Computed values

Sn4Cu9Ca (I4/mcm); r²SCAN; DOS at the Fermi level 0.19 per eV per atom
Rb3Br2Cl (Immm); r²SCAN+rVV10; DOS effective mass md* of the conduction band 0.39 m_0; conduction-band effective DOS at 300 K 6.2e+18 cm^-3; energy distance from the lowest conduction band to the next 1.82 eV; hole effective mass mp* 3.6 m_0; hole density-of-states effective mass 5.9 m_0; effective valence band density of states (300 K) 3.6e+20 cm^-3
Zn2RhMg (I4/mmm); r²SCAN; shortest Mg–Rh distance 2.65 Å; nearest-neighbour Zn–Zn distance 2.65 Å
Ag3Bi7S12 (C2/m); r²SCAN; average Ag Bader charge 0.48 e; average Bi Bader charge 1.35 e; average S Bader charge -0.91 e
PuBaTlCl6 (Cc); r²SCAN+U; enthalpy of formation -2.29 eV atom⁻¹
Ag2NaSbBr8 (P2/m); r²SCAN+rVV10; mean atomic volume 29.0 Å³/atom
ZnMgCs2As2 (Ibam); r²SCAN+rVV10; DOS effective mass md* of the conduction band 0.41 m_0; conduction-band effective DOS at 300 K 6.7e+18 cm^-3; energy distance from the lowest conduction band to the next 0.72 eV; hole effective mass mp* 0.66 m_0; hole density-of-states effective mass 2.1 m_0; effective valence band density of states (300 K) 7.6e+19 cm^-3
HoCl2F (Immm); r²SCAN+rVV10; effective mass of electrons 0.76 m_0